Calculated properties

[r²SCAN on HSE06 geometries] rutile SnO₂, Mn atom occupying a Sn lattice site, charge +1, spin 2, about C2v symmetry, nucleus: Sn with 6 O at 2.05 to 2.11 Å, 3.59 Å from the atom with the most spin, mean of 2 alike (remark: the isotropic part lacks core polarization): isotropic ¹¹⁹Sn hyperfine coupling a = -13.2 MHz, axial ¹¹⁹Sn hyperfine coupling b (A∥ = a + 2b) = -1.05 MHz